| Formula | Space group | Case | Functional | Remark | Result |
|---|---|---|---|---|---|
| wurtzite ZnO | P6_3mc, no. 186 | Ru atom occupying a Zn lattice site, net spin 5 μB at charge +1 and 4 μB at charge 0 | HISS | such barriers missed their lab check, and real ones can be far lower | classical electron-capture energy barrier from the crossing of the configuration-coordinate curves, initial charge +1 0.00 eV; electron capture barrier from Marcus theory (initial charge state +1) 0.00 eV; classical hole trapping barrier from configuration-coordinate potential energy curves, defect charge 0 before capture 0.81 eV; Eb (Marcus), hole capture, q = 0 0.75 eV |
| CO dissociation to C* + O* on Al/Co-terminated CoAl(110) at 6.6 CO nm⁻² precoverage | - | 0.91 nm² cell | optB88-vdW//rev-vdW-DF2 | the same calculation in rev-vdW-DF2 missed its lab check on clean surfaces' barriers; the layer rearranges into a higher form than its reference, and a lower one may exist; any barrier to entering the layer is left out | transition-state level on the energy profile, with the gas-phase reactant as zero 0.12 eV |
| gaseous [MgF2]2 | - | name: magnesium difluoride dimer | binary-encounter-Bethe (BEB) theory on G0W0 levels//ωB97X-D3(BJ) | not checked against measurements | total electron-impact ionization cross section at 15 eV 0.255 Å²; total electron-impact ionization cross section at 20 eV 1.74 Å²; total electron-impact ionization cross section at 30 eV 4.39 Å²; total electron-impact ionization cross section at 50 eV 7.10 Å²; total electron-impact ionization cross section at 70 eV 8.19 Å²; total electron-impact ionization cross section at 100 eV 8.62 Å² |
| bare Ta(110) slab | - | Cl atom (bonded to 3 Ta of the surface; one of 3 alike) of reacted WCl5 (split into ClW (on Ta) and 4 × Cl (on Ta)), coverage 0.81 per nm² | r2SCAN on r2SCAN+rVV10 geometries | other products may be lower | Q_Bader of Cl (ground state) -0.70 e; atoms-in-molecules (AIM) charge on Cl with the core vacancy present and its charge counted -0.14 e; core-hole-induced increase in the adsorbate's Bader electron count (overestimates CT) 0.55 |
| amorphous ternary oxide containing gallium and zinc in a mole ratio of 1 to 1 | - | Ga atom (bonded to 4 O; 3.66 Å from the defect) at an O vacancy (charge +2; the missing O was bonded to 2 Ga and 1 Zn; nearest metals Zn at 2.1 Å, Ga at 2.1 Å, Ga at 2.5 Å, Ga at 3.1 Å and Ga at 3.7 Å) | DFT (r2SCAN) | such values missed their lab check; a learned potential made the glass; includes a lasting rearrangement of the glass | ⁷¹Ga C_Q -13.4 MHz; EFG asymmetry parameter η 0.33 |
| a-In–Ga–Zn–O with cation ratio In:Ga:Zn = 1:4:1 | - | Ga atom (bonded to 4 O; 2.91 Å from the defect) at interstitial H (charge -1; as H on metal; nearest metals Zn at 1.6 Å, Ga at 1.8 Å, Ga at 2.4 Å, Ga at 2.8 Å and Ga at 2.9 Å) | LAK on r2SCAN geometries | such values missed their lab check; a learned potential made the glass; usually not the lowest form at this charge; includes a lasting rearrangement of the glass | ⁷¹Ga C_Q -13.3 MHz |
| amorphous SiO2 with 4.1 OH per nm² | - | reaction O-H* + O-Pd(hfac)* → (O)2Pd* + Hhfac (later ligand exchange; following O-H* + Pd(hfac)2 → O-Pd(hfac)* + Hhfac; the grafted Pd is bonded to one O and one OH of the surface), 1.45 nm² cell | rev-vdW-DF2//r2SCAN+rVV10 | r2SCAN+rVV10 missed its lab check on barriers; may be largely strain; one patch of a glass that a learned potential made | forward energy barrier from the beginning of the minimum-energy path 1.34 eV; E(TS) − E(adsorbed products) 0.07 eV |
| polar orthorhombic (Pca21) HfO2 with S on 1.56% of the anion sites | - | stress-free, Hf32O63S cell, uniform polarization reversal through the tetragonal structure | DFT-PBEsol | not checked against measurements; the tetragonal structure is no minimum here, so the path may pass by others | polarization switching barrier 94.2 meV per formula unit; energy offset of the reversed-polarization state from the starting state, without dopant migration 0.1 meV per formula unit; ½ΔP on switching, c-axis component 56.3 μC cm⁻² |
| single Sn atom adsorbed at an A-type, square-microfaceted step of Ni(111) | - | - | r2SCAN+rVV10 | this method missed its lab check on barriers | hop barrier on the terrace at the top of the step 0.109 eV; diffusion barrier for hopping along the lower step edge 0.276 eV; step-descent barrier by hopping, from the upper step edge 0.426 eV; step-edge (Ehrlich–Schwoebel) barrier for interlayer hopping, descent saddle minus terrace saddle 0.475 eV; Eex for descent of the step (from the upper edge) 0.563 eV; Ehrlich–Schwoebel barrier for exchange (step-descent saddle energy minus terrace saddle energy) 0.612 eV |
| diamond-cubic Ge | - | P–vacancy pair (E center), in its lowest form at each charge | DD-r2SCAN | the spin is unsure | lowest of the three principal elastic dipole components, charge -1, Fermi level pinned to the VBM (positive = lattice dilation) -13.0 eV; intermediate principal value of the elastic dipole tensor (positive = expansive) for charge state -1, Fermi level at the VBM -13.0 eV; P1 in the -1 charge state for EF = Ev (elastic dipole principal values ordered P1 ≥ P2 ≥ P3, positive for dilatation of the crystal) -1.0 eV |
| atomic chlorine (one atom) on freestanding 1L 1H-MoS2 with one vacancy in the top S sublayer | - | - | RPBE-D3(0) on r2SCAN+rVV10 geometries | r2SCAN+rVV10 missed the one such barrier measured; bonds of the sheet break open; new bonds form within the sheet; the guest pulls one of the sheet's atoms from its place; partly strain, at r2SCAN+rVV10's lattice constant | energy at the translocation transition state referenced to the gas-phase atom 3.64 eV; saddle-point energy for passage through the sheet, referenced to ½ Cl2 4.94 eV; transition-state energy for passing through, relative to an adatom on the pristine sheet 4.50 eV |
| excess Ag atom in non-crystalline ZrB2 | - | relaxed from the largest voids, mean over sites | PBEsol on r2SCAN geometries | not checked against measurements; a learned potential made the glass | solution energy relative to bulk Ag 1.03 eV |